First-principles data

Nb2 Se1 Te3, atomically thin sheet, uniaxially strained by -0.8% along a shortest lattice vector by PBEsol => in-plane strain perpendicular to the loading direction 0.153 %